Computed values

Q: What does PBE+D3(BJ) give for monoclinic TiSSe (space group C2/m) (fixed HfSSe cell)?
A: The calculated min. direct gap is 0.291 eV.

Task: estimate the rev-vdW-DF2 result for monoclinic VNbN2 (space group Cm) (remark: doubtful: it includes the strain energy of another functional's geometry).
Answer: formation energy per atom -1.4 eV atom⁻¹

Q: What does DFT (PBEsol) give for spinel Ni2MgO4?
A: The formation energy per atom is -1.5 eV atom⁻¹.

Q: What does MACE-MPA-0 (machine-learned potential) give for tetragonal NiFe2 (space group I4/mmm) (Fmmm symmetry prior to relaxation)?
A: The mean atomic volume is 12 Å³ per atom.

Task: estimate the DFT (r2SCAN) result for trigonal Mo3NbS4Se4 (space group P3m1).
Answer: density of states within about 0.4 eV of the Fermi energy 0.199 states/eV per atom

Task: estimate the DFT (PBEsol) result for tetragonal ordered Ga0.5Al0.5N (space group P4/mmm).
Answer: mean atomic volume 9 Å³ per atom

Q: What does DFT-LDA give for GeBi2Sb2S7 (space group P3m1)?
A: The mean atomic volume is 23 Å³ per atom.

Q: What does DFT (PBE) give for monoclinic Al4Ni3 (space group C2/m) (-2.4% (100) biaxial strain)?
A: The density of states within about 0.2 eV of the Fermi energy is 0.462 states/eV per atom.

Task: estimate the DFT (PBEsol) result for MnAl2Te4 (space group Fmm2) (-1.6% biaxial strain in the (001) plane).
Answer: mean atomic volume 30 Å³ per atom

Task: estimate the r2SCAN+rVV10 result for monoclinic Ta3WSTe7 (space group Pm).
Answer: mean bond length between the Ta site and its 8 nearest neighbours 2.835 angstrom

Q: What does DFT (r2SCAN) give for Nb (space group Im-3m)?
A: The compression modulus is 175 GPa.
Experimentally, it has a bulk modulus of 170.2 GPa (bcc).

Q: What does HSE06@PBE give for a sheet of Sb4Se3S3?
A: The calculated E_gap is 1.9 eV.